Compound	Symmetry	System	Theory	Remark	Result
tetragonal AgIn2AsSe2(1 0 1) surface	I-4m2, no. 119	terminated by In over As	r2SCAN+rVV10	-	work function Φ 3.55 eV
monoclinic LiNb3O8(0 0 1) surface	P2_1/c, no. 14	terminated by O over O, from the bulk band edges	HSE06	-	electron affinity 5.17 eV
rhombohedral CaZn3(CO3)4(01-12) surface	R32, no. 155	terminated by O over O, ZnC, O and O	r²SCAN	-	calculated Eg(surface) 4.45 eV
YScSe3	C2/m	Se vacancy, site 4i at 0.25 0 0.74	r2SCAN+rVV10 with HSE06 band edges	further charges may be stable	(2+/+) thermodynamic transition level above the valence band edge 1.39 eV; (2+/+) thermodynamic transition level below the conduction band edge 0.05 eV; (+/0) thermodynamic transition level above the valence band edge 1.43 eV; (+/0) thermodynamic transition level below the conduction band edge 0.01 eV
orthorhombic La5Si3N9(1 1 0) surface	Cmce, no. 64	terminated by half a layer of La4N4 over La, from the bulk band edges	r²SCAN	-	electron affinity 0.67 eV
Fe2NiGa inverse Heusler alloy(1 1 1) surface	-	terminated by half a layer of Fe over Ga and, on the other side, terminated by half a layer of Fe over Fe and Ni	r²SCAN	-	surface energy γ̄ (mean of top and bottom surfaces) 2.17 J m-2; directionally averaged mean tensile surface stress f 1.9 N/m
leiteite (ZnAs2O4)	-	Zn antisite on the As site (ZnAs), 4e site (0.01, 0.73, 0.09)	HSE06	further charges may be stable	(0/-) thermodynamic transition level above the valence band edge 0.96 eV; (0/-) thermodynamic transition level below the conduction band edge 3.88 eV
wurtzite BeO	P63mc	B on Be's site next to Li on Be's site	r²SCAN	some electrons of B_Be–Li_Be(-4) may be the host's own; B_Be–Li_Be(-4) may not be converged; B_Be–Li_Be(-6) can rearrange into a lower defect; some electrons of B_Be–Li_Be(-6) may be the host's own; B_Be–Li_Be(-6) may not be converged	(4-/6-) thermodynamic transition level above the valence band edge 8.66 eV
GeO2	P42/mnm	Nb migration by the vacancy mechanism, rutile, on Ge's site, paired with a vacancy of Ge, charge -3	r²SCAN	-	migration barrier height along [0 0 1] 4.22 eV; energy at the top of the highest solute-atom jump 3.20 eV; upper bound to the energy barrier for migration in three dimensions 4.33 eV
Ta3Si	P42/n	(001) surface, ending in Ta over Ta and TaSi	r²SCAN	-	vertical relaxation of surface tantalum (negative towards the centre of the slab) -0.07 angstrom
tetragonal MgZrNi2Bi2(0 0 1) surface	I-42d, no. 122	terminated by 2 Ni over MgZrBi2, from the bulk band edges	HSE06	-	ionization potential (IP) 3.59 eV
alpha-quartz SiO2	P3221	C on Si's site next to a vacancy of O	HSE06	some electrons of C_Si–v_O(-3) may be the host's own; C_Si–v_O(-3) may not be converged	magnetic moment (q = -3) 1 Bohr magnetons
triclinic C15H15NSe2	P-1, no. 2	-	r2SCAN+rVV10 with HSE06 band edges	-	p-type pinning energy E_pin(p) − E_VBM 1.06 eV; n-type doping limit below the CBM 1.24 eV
tetragonal PdAuZn2(0 0 1) surface	P4/mmm, no. 123	terminated by half a layer of Au over Zn	r²SCAN	-	vertical relaxation of surface gold (negative towards the centre of the slab) -0.12 angstrom
(InxGa1−x)2O3 (x = 0.75)	R-3c, no. 167	random solid solution	HSE06	-	calculated band-gap energy (incl. SOC) 2.93 eV; calculated minimum vertical gap between the valence and conduction bands 3.10 eV; calculated Eg bowing factor 1.48 eV
Sr2AlGeP	P21/m	(001) surface, ending in Sr over Ge	r2SCAN+rVV10	-	vertical relaxation of surface strontium (negative towards the centre of the slab) -0.20 angstrom